- MoSi2 (P6_222, no. 180), C40 crystal, stretched in the [0001] direction, cell otherwise free to relax: r2SCAN meta-GGA (remark: treated as a metal, though r2SCAN gives it a small gap; past the first instability in r2SCAN) lateral strain in the [2-1-10] direction at 15% elongation -2.7 %, lateral strain in the [2-1-10] direction at 17.5% elongation -2.9 %, lateral strain in the [2-1-10] direction at 20% elongation -3.1 %, lateral strain in the [2-1-10] direction at 22.5% elongation -3.2 %, lateral strain in the [2-1-10] direction at 25% elongation -3.3 %, lateral strain in the [2-1-10] direction at 27.5% elongation -3.5 %
- TaAl3 (I4/mmm), D022 structure, in tension along [111], other stresses relaxed: r2SCAN meta-GGA (remark: past the first instability in r2SCAN) lateral strain ε_lat normal to the plane containing the load axis and [1-10] at 30% longitudinal tensile strain -7.2 %
- WC (P-6m2, no. 187), isostructural with WC, tensile axis [2-1-10], superposed isotropic pressure held at 4 GPa, remaining stresses relaxed, stress and strain with respect to the hydrostatically compressed crystal: r2SCAN meta-GGA lateral strain ε_lat normal to the plane containing the load axis and [0001] at 1% longitudinal tensile strain -0.3 %, lateral strain ε_lat normal to the plane containing the load axis and [0001] at 2.5% longitudinal tensile strain -0.8 %, lateral strain ε_lat normal to the plane containing the load axis and [0001] at 5% longitudinal tensile strain -1.5 %, lateral strain ε_lat normal to the plane containing the load axis and [0001] at 7.5% longitudinal tensile strain -2.3 %, lateral strain ε_lat normal to the plane containing the load axis and [0001] at 10% longitudinal tensile strain -2.9 %, lateral strain ε_lat normal to the plane containing the load axis and [0001] at 12.5% longitudinal tensile strain -3.7 %
- VC (Fm-3m, no. 225), stretched along [100], otherwise unconstrained: r2SCAN meta-GGA (remark: past the first instability in r2SCAN) lateral strain ε_lat normal to the plane containing the load axis and [010] at 20% longitudinal tensile strain -2.6 %, lateral strain ε_lat normal to the plane containing the load axis and [010] at 22.5% longitudinal tensile strain -2.9 %
- GaSb (F-43m, no. 216), stretched along [100], otherwise unconstrained: r2SCAN meta-GGA lateral strain in the [010] direction at 15% elongation -3.2 %, lateral strain in the [010] direction at 17.5% elongation -3.5 %, lateral strain in the [010] direction at 20% elongation -3.8 %, lateral strain in the [010] direction at 22.5% elongation -4.3 %, lateral strain in the [010] direction at 25% elongation -4.8 %, lateral strain in the [010] direction at 27.5% elongation -5.2 %
- InP (F-43m, no. 216), ordered alloy with boron at a site fraction x = 1/8 on the indium sublattice, cell formula In7BP8, SG F-43m, charge 0, tensile axis [111], other σij = 0: r2SCAN meta-GGA (remark: the structure may change to another form before the highest stress) lateral strain ε_lat normal to the plane containing the load axis and [1-10] at 5.3% longitudinal tensile strain -0.9 %, lateral strain ε_lat normal to the plane containing the load axis and [1-10] at 7.8% longitudinal tensile strain -1.2 %, lateral strain ε_lat normal to the plane containing the load axis and [1-10] at 10.3% longitudinal tensile strain -1.5 %, lateral strain ε_lat normal to the plane containing the load axis and [1-10] at 12.8% longitudinal tensile strain -1.7 %, lateral strain ε_lat normal to the plane containing the load axis and [1-10] at 15.3% longitudinal tensile strain -1.9 %, lateral strain ε_lat normal to the plane containing the load axis and [1-10] at 17.8% longitudinal tensile strain -2.1 %
- FeAl (Pm-3m, no. 221), stretched along [110], otherwise unconstrained: r2SCAN meta-GGA (remark: a lower, probably false magnetic state was set aside; run without spin, though a magnetic state lies lower at the highest stress; past the first instability in r2SCAN) lateral strain ε_lat normal to the plane containing the load axis and [001] at 22.5% longitudinal tensile strain -0.1 %, lateral strain ε_lat normal to the plane containing the load axis and [001] at 25% longitudinal tensile strain -0.1 %, lateral strain ε_lat normal to the plane containing the load axis and [001] at 27.5% longitudinal tensile strain -0.2 %, lateral strain ε_lat normal to the plane containing the load axis and [001] at 30% longitudinal tensile strain -0.2 %, lateral strain ε_lat normal to the plane containing the load axis and [001] at 32.5% longitudinal tensile strain -0.2 %
- BaSnO3 (Pm-3m, no. 221), cubic perovskite structure, stretched along [111] with the remaining stresses relaxed to zero: r2SCAN meta-GGA (remark: past the first instability in r2SCAN) lateral strain ε_lat normal to the plane containing the load axis and [1-10] at 12.5% longitudinal tensile strain -2.3 %, lateral strain ε_lat normal to the plane containing the load axis and [1-10] at 15% longitudinal tensile strain -2.6 %, lateral strain ε_lat normal to the plane containing the load axis and [1-10] at 17.5% longitudinal tensile strain -2.9 %, lateral strain ε_lat normal to the plane containing the load axis and [1-10] at 20% longitudinal tensile strain -3.2 %, lateral strain ε_lat normal to the plane containing the load axis and [1-10] at 22.5% longitudinal tensile strain -3.4 %, lateral strain ε_lat normal to the plane containing the load axis and [1-10] at 25% longitudinal tensile strain -3.6 %
- ZnO (P6_3mc, no. 186), B4 structure, compression ∥ [0001], uniaxial stress state: r2SCAN meta-GGA transverse strain perpendicular to the loading direction and to [2-1-10] at 0.8% compressive strain 0.3 %, transverse strain perpendicular to the loading direction and to [2-1-10] at 2% compressive strain 0.7 %, transverse strain perpendicular to the loading direction and to [2-1-10] at 4% compressive strain 1.4 %, transverse strain perpendicular to the loading direction and to [2-1-10] at 6% compressive strain 2.1 %, transverse strain perpendicular to the loading direction and to [2-1-10] at 8% compressive strain 2.9 %, transverse strain perpendicular to the loading direction and to [2-1-10] at 8.8% compressive strain 3.2 %
- GaAs (F-43m, no. 216), ordered alloy with nitrogen at a site fraction x = 1/8 on the arsenic sublattice, cell formula Ga8As7N, SG F-43m, charge 0, tensile axis [111], other σij = 0: r2SCAN meta-GGA lateral strain in the [1-10] direction at 1% elongation -0.2 %, lateral strain in the [1-10] direction at 2.5% elongation -0.5 %, lateral strain in the [1-10] direction at 3.8% elongation -0.6 %, lateral strain in the [1-10] direction at 4.4% elongation -0.7 %, lateral strain in the [1-10] direction at 5% elongation -0.8 %, lateral strain in the [1-10] direction at 6.2% elongation -1.0 %
- Al3Sc (Pm-3m, no. 221), L1₂ structure, uniaxial-stress compression along [111]: r2SCAN meta-GGA (remark: past the first instability in r2SCAN) ε_trans along [1-10] at ε_axial = −14% 4.2 %, ε_trans along [1-10] at ε_axial = −16% 5.6 %, ε_trans along [1-10] at ε_axial = −18% 7.4 %, ε_trans along [1-10] at ε_axial = −19% 8.2 %, ε_trans along [1-10] at ε_axial = −20% 9.3 %, ε_trans along [1-10] at ε_axial = −22% 13.1 %
- TiN (Fm-3m, no. 225), ordered alloy with chromium at a site fraction x = 1/8 on the titanium sublattice, neutral Ti7CrN8 cell of symmetry Fm-3m, in tension along [100], other stresses relaxed: r2SCAN meta-GGA (remark: the structure may change to another form before the highest stress; the magnetic moment jumps along the path) lateral strain ε_lat normal to the plane containing the load axis and [010] at 22.5% longitudinal tensile strain -3.0 %, lateral strain ε_lat normal to the plane containing the load axis and [010] at 25% longitudinal tensile strain -3.2 %
- BaTiO3 (P4mm, no. 99), tetragonal perovskite, uniaxial tension along [111], other stresses relaxed: r2SCAN meta-GGA (remark: in r2SCAN the structure is unstable, or nearly so, even before it's strained; the structure may change to another form before the highest stress) lateral strain ε_lat normal to the plane containing the load axis and [1-10] at 15% longitudinal tensile strain -4.9 %, lateral strain ε_lat normal to the plane containing the load axis and [1-10] at 17.5% longitudinal tensile strain -5.7 %
- Ag3Sn (Pmmn, no. 59), D0a with b < c < a, tensile loading in the [001] direction, remaining five stress components at zero: r2SCAN meta-GGA (remark: past the first instability in r2SCAN) lateral strain ε_lat normal to the plane containing the load axis and [100] at 17.5% longitudinal tensile strain -6.4 %, lateral strain ε_lat normal to the plane containing the load axis and [100] at 20% longitudinal tensile strain -7.4 %, lateral strain ε_lat normal to the plane containing the load axis and [100] at 22.5% longitudinal tensile strain -8.3 %, lateral strain ε_lat normal to the plane containing the load axis and [100] at 25% longitudinal tensile strain -9.3 %, lateral strain ε_lat normal to the plane containing the load axis and [100] at 27.5% longitudinal tensile strain -10.4 %
- SiC (F-43m, no. 216), stretched along [211], otherwise unconstrained: r2SCAN meta-GGA lateral strain ε_lat normal to the plane containing the load axis and [01-1] at 15% longitudinal tensile strain -1.2 %, lateral strain ε_lat normal to the plane containing the load axis and [01-1] at 17.5% longitudinal tensile strain -1.3 %, lateral strain ε_lat normal to the plane containing the load axis and [01-1] at 18.8% longitudinal tensile strain -1.3 %, lateral strain ε_lat normal to the plane containing the load axis and [01-1] at 20% longitudinal tensile strain -1.3 %
- AlN (P6_3mc, no. 186), ordered alloy with carbon at a site fraction x = 1/8 on the aluminum sublattice, wurtzite-type Al7CN8, charge-neutral Cm cell, uniaxial tensile stress along [0001]: r2SCAN meta-GGA (remark: the cell distorts with no load, and only one orientation of that was followed) lateral strain in the [-12-10] direction at 12.8% elongation -1.9 %, lateral strain in the [-12-10] direction at 13.1% elongation -1.9 %, lateral strain in the [-12-10] direction at 13.4% elongation -2.0 %, lateral strain in the [-12-10] direction at 13.8% elongation -2.0 %